First-principles data

formula; space group; case; expt.; theory; remark; result
antifluorite rubidium sulfide; -; -; a = 7.65 Å (antifluorite), density 2.912 g/cm³ (C1); r²SCAN; -; "lattice constant a 7.773 Å; density 2.870 g/cm³; mean distance to the nearest neighbour 3.366 Å; shortest distance between two atoms 3.366 Å"
LaAu intermetallic; Cmcm; (0 1 0) surface plane, 22.7 Å film; -; r²SCAN; doubtful: it includes the strain energy of another functional's geometry; surface energy 0.8 J/m2
ScInN2; R-3m; (11-20) surface, 6.5 Å film; -; GGA-PBEsol; -; "mean distance to the nearest neighbour 2.118 Å; distance between the film's outermost nuclei 4.795 Å; shortest distance between two atoms 2.052 Å"
Be3Cu; C2/m; neutral Cu vacancy, 24-atom cell; -; revPBE; -; density of states within about 0.4 eV of the Fermi level 0.177 states/eV per atom